Simulation summary

gas-phase ion-pair formation e⁻ + CH2OMe → CH3OCH⁺ + H⁻ + e⁻, parent molecule: methoxymethyl radical
functional: ωB97M-V//ωB97X-D3(BJ)
remark: not checked against measurements
0 K thermochemical limit for the reaction: 10.87 eV

(111) surface of cubic bixbyite In$_{2}$O$_{3}$, initially clean, after substitution of 2 Cl for each of 5.1 O atoms per nm², removal of one surface atom as InCl3(g), 1.78 nm² surface cell
functional: rev-vdW-DF2//r²SCAN+rVV10
remark: not checked against measurements; a rebuilt layer, which a real surface needn't reach; an upper bound
energy cost of removal at the easiest site found, with any ligands abstracted from the surface: 0.89 eV

monoclinic ZrO2 in P21/c, N on O's site next to interstitial H, charge 0, on the O site with 3 Zr at 2.05 to 2.16 Å, atom: N with 1 H at 1.03 Å, 3 Zr at 2.13 to 2.22 Å and 3 O at 2.60 to 2.76 Å, part of the defect
functional: r²SCAN ΔSCF
remark: such values missed their lab check
N 1s core-level shift with respect to N_O in the -1 charge state: 1.00 eV
N 1s BE shift due to initial-state effects, relative to the N-on-O defect at q = -1: 0.43 eV
final-state relaxation contribution to the N 1s BE shift (reference: N on the O sublattice at charge -1): 0.57 eV

gas-phase electron-impact dissociative ionization AsFCl$_{2}$ + e⁻ → Cl⁺ + AsFCl + 2e⁻
functional: PBE0-D3(BJ)//ωB97X-D3(BJ)
remark: not checked against measurements
0 K thermochemical limit for the reaction: 16.28 eV